Calculated properties

Crystal, System, Functional, Remark, Result
α-cristobalite SiO2(101) with single silanols (one OH per surface Si) at 4.9 per nm², "reaction O-Si(nPr)(OMe)2* + H → O-Si(OMe)2* + C3H8 (ligand's removal by a hydrogen atom; following O-H* + Si(nPr)(OMe)3 → O-Si(nPr)(OMe)2* + MeOH; the grafted Si is bonded to one O of the surface), in-plane supercell area 1.63 nm²", r2SCAN+rVV10, -, Bader partial charge of the reacting silicon atom at the transition state 2.77 e; Bader partial charge of the reacting carbon atom at the transition state -0.38 e; Bader partial charge of the reacting hydrogen atom at the transition state -0.07 e
"amorphous Si3N4, surface groups: 4.3 NH2/nm² + 4.3 NH/nm²", "reaction [C5H7O2]* + MoOF4 → F* + [C5H7O2]MoOF3 at a full inhibitor layer of acetylacetone (enol) (bound by Hacac + NH2* → C5H7O2* + NH3; 3.4 per nm²), less one molecule per cell,, in-plane cell area 1.16 nm²", r2SCAN+rVV10, an unconfirmed saddle; one patch of a glass that a learned potential made; the slab has a lower form, atoms-in-molecules (AIM) charge of the reacting Si atom at the transition state 3.21 e; atoms-in-molecules (AIM) charge of the reacting O atom at the transition state -1.29 e; atoms-in-molecules (AIM) charge of the reacting Mo atom at the transition state 2.96 e; atoms-in-molecules (AIM) charge of the reacting F atom at the transition state -0.76 e
otherwise H-covered 4H-SiC(0001), "reaction CH3* + H* → CH2* + H2(g) (elimination from an adsorbed fragment; the group's H leaves with the other site's H, and its C atom bonds to that site) at two neighbouring top atoms (Si-CH3 and Si-H), 0.98 nm² cell", r2SCAN+rVV10, charges from the smooth valence density, AIM charge of the reacting Si atom in the transition structure 2.67 e; AIM charge of the reacting C atom in the transition structure -1.04 e